DFT results

[r2SCAN] SiSn (Cm), -0.5% biaxial strain in the (001) plane: volume per atom = 29.2 Å³/atom
[r2SCAN] Ag6PNbS8 (P-4m2): calculated band-gap energy = 1.74 eV
[GW (G0W0 from HSE06)] Zn2Be4Se5Te (P3m1), (0001) biaxial strain, ε = +0.5%: calculated lowest direct bandgap = 3.476 eV
[SOGGA] Ti4IrNi3 (R-3m), -1.6% biaxial strain in the (0001) plane: volume per atom = 13.2 Å³/atom
[HSE03] ordered BaSn0.75Ge2.25 (Cm), under uniaxial strain of +1.6% in the [001] direction, other dimensions fixed: calculated band-gap energy = 0.00 eV
[PBEsol] barium hafnium titanium oxide Ba6HfTi3O14 (Amm2): average electron effective mass = 0.65 m_0
[PET-MAD-S 1.6 (machine-learned potential)] tantalum niobium carbide TaNb5C6 (R32), (0001) biaxial strain, ε = -1.5%: total energy per atom referenced to zero strain = 12.62 meV per atom, mean biaxial stress (tension positive) = -10.85 GPa
[PBEsol] monoclinic tungsten diphosphide: density of electronic states g(E) within roughly 0.2 eV on either side of the Fermi level = 0.274 states/eV per atom